* lithium nitridoferrate(III) (Ibam), neutral Fe vacancy, Fe-rich: DFT-r2SCAN (remark: ends as Li on Fe's site beside a vacancy of Li) ΔEf 2.46 eV
* rutile titanium(IV) oxide, complex of Al substituting for Ti and Ga substituting for Ti: DFT-HSE06 (remark: sensitive to the host's soft mode; the host may rearrange around Al_Ti–Ga_Ti(+1)) M_tot (q = +1) 1 μ_B